Computed values

When Sn$_3$TiO$_8$ (I-42m, No. 121) is calculated with GGA-PBEsol, the min. optical phonon freq. at Γ (imag. as negative) is -104.9 cm⁻¹, the direction-averaged optical dielectric constant is 5.720, the n$_{avg}$ (long-wavelength limit, mean over directions) is 2.392 and the birefringence (n$_e$ − n$_o$) is -0.101.
When AgInMo2O8 (I-4) is calculated with CHGNet 0.3.0 (machine-learned potential), the min. optical phonon freq. at Γ (imag. as negative) is 53.54 cm⁻¹.
When ordered PbTe$_{0.5}$S$_{0.5}$ (P4/mmm, No. 123) (+3.6% [110]/[001] shear strain) is calculated with GGA-PBE, the min. optical phonon freq. at Γ (imag. as negative) is -94.73 cm⁻¹.
When 4H-SiC (P63mc) (+2.25% biaxial strain in the (0001) plane) is calculated with non-SCC DFTB (tight binding), the min. optical phonon freq. at Γ (imag. as negative) is 190.3 cm⁻¹.
We ran MACE-MPA-0 (machine-learned potential) on ZnCdSiO$_4$ (Imma, No. 74) and found that its min. optical phonon freq. at Γ (imag. as negative) is -55.62 cm⁻¹.
We ran rigid-ion Morse (force field) on low quartz (SiO$_2$) (uniaxially strained by +3% along [1-100], zero transverse strain) and found that its min. optical phonon freq. at Γ (imag. as negative) is 150.5 cm⁻¹.
When AlGaO$_3$ (R-3, No. 148) (ε$_{biax}$ = -1.6% in the (0001) plane) is calculated with PET-MAD-S 1.6+D3(BJ) (machine-learned potential), the min. optical phonon freq. at Γ (imag. as negative) is 191.3 cm⁻¹.
When TiO$_2$ (Fd-3m, No. 227) (ε$_{biax}$ = -2.25% in the (110) plane) is calculated with GGA-PBEsol (remark: doubtful), the min. optical phonon freq. at Γ (imag. as negative) is -76.15 cm⁻¹.
When Sn$_2$AuNi$_2$Cu (P-3m1, No. 164) is calculated with PET-OMat-S (machine-learned potential), the min. optical phonon freq. at Γ (imag. as negative) is 55.30 cm⁻¹.
We ran GFN1-xTB (tight binding) on Ga4AlN5 (Cm) and found that its min. optical phonon freq. at Γ (imag. as negative) is 106.4 cm⁻¹.
We ran r²SCAN on GeSi5N8 (I-4) and found that its min. optical phonon freq. at Γ (imag. as negative) is 231.8 cm⁻¹, its direction-averaged optical dielectric constant is 4.516, its n$_{avg}$ (long-wavelength limit, mean over directions) is 2.125 and its birefringence (n$_e$ − n$_o$) is 0.002.
We ran MACE-MPA-0 (machine-learned potential) on Sn$_2$NiPd (Pmn2$_1$, No. 31) and found that its min. optical phonon freq. at Γ (imag. as negative) is 63.41 cm⁻¹.
We ran PET-OMAD-S (machine-learned potential) on ordered K$_{0.5}$Li$_{0.5}$Te (P6$_3$/mmc, No. 194) (at 2 GPa) and found that its min. optical phonon freq. at Γ (imag. as negative) is -28.48 cm⁻¹.
When cubic perovskite ZrBaO$_3$ (at 9 GPa) is calculated with GGA-PBE, the min. optical phonon freq. at Γ (imag. as negative) is 121.1 cm⁻¹.
We ran MACE-MPA-0 (machine-learned potential) on HfTa (P4/mmm) (on the lattice of NbTa) and found that its min. optical phonon freq. at Γ (imag. as negative) is 103.2 cm⁻¹.
We ran SevenNet-0 (machine-learned potential) on Pd$_5$Ca (P6/mmm, No. 191) (ε$_{biax}$ = -1.6% in the (0001) plane) and found that its min. optical phonon freq. at Γ (imag. as negative) is -30.40 cm⁻¹.
When AlGa$_2$ScO$_6$ (R3, No. 146) is calculated with MACE-MPA-0+D3(BJ) (machine-learned potential), the min. optical phonon freq. at Γ (imag. as negative) is 169.4 cm⁻¹.
When TaSn (P63/mmc) is calculated with MACE-MPA-0 (machine-learned potential), the min. optical phonon freq. at Γ (imag. as negative) is -66.18 cm⁻¹.
When SrFe2SnO6 (P4/mmm) is calculated with PET-OMat-S (machine-learned potential), the min. optical phonon freq. at Γ (imag. as negative) is -137.0 cm⁻¹.
When ZnBa$_2$S$_3$ (P-6, No. 174) is calculated with SevenNet-0 (machine-learned potential), the min. optical phonon freq. at Γ (imag. as negative) is 51.83 cm⁻¹.
When MgZnCl4 (P2/m) is calculated with PBE+D3(BJ), the min. optical phonon freq. at Γ (imag. as negative) is 90.18 cm⁻¹, the direction-averaged optical dielectric constant is 3.213 and the n$_{avg}$ (long-wavelength limit, mean over directions) is 1.793.
We ran PET-OMat-S (machine-learned potential) on Al$_5$Ag$_2$IrRu (Pmm2, No. 25) and found that its min. optical phonon freq. at Γ (imag. as negative) is -148.9 cm⁻¹.
In the lab, unstrained RbBr (Fm-3m) shows a refractive index of 1.553 (single crystal, at 589 nm, 298 K). In the lab, unstrained RbBr (NaCl type, Fm-3m) shows an electronic permittivity of 2.34. We ran GGA-PBEsol on rock-salt RbBr (Fm-3m, No. 225) (ε$_{biax}$ = +1% in the (001) plane) and found that its min. optical phonon freq. at Γ (imag. as negative) is 78.44 cm⁻¹, its direction-averaged optical dielectric constant is 2.563, its n$_{avg}$ (long-wavelength limit, mean over directions) is 1.601 and its birefringence (n$_e$ − n$_o$) is 0.004.
We ran BLYP on hcp Ru (P63/mmc) and found that its min. optical phonon freq. at Γ (imag. as negative) is 173.7 cm⁻¹.